crystal  case  functional  highest harmonic normal-mode frequency of the guest with all host atoms fixed [cm-1]  2nd highest harmonic vibrational frequency of the guest (sheet fixed) [cm-1]  harmonic frequency of the adsorbate's 3rd highest mode (substrate held fixed) [cm-1]
one O atom + pristine 1L-WSe2 (1H phase, no substrate)  position: landing site  r2SCAN+rVV10  789  153  146